compound  system  theory  remark  Fermi-level-independent charge state within the band gap of Si [e]
unsaturated bond on a Si atom bonded to three O atoms, close to the interface of SiO2 on Si(110)  in the amorphous SiO2, 4.3 Å away from interface 2  TASK  one site in one model; shallow levels aren't counted  0.00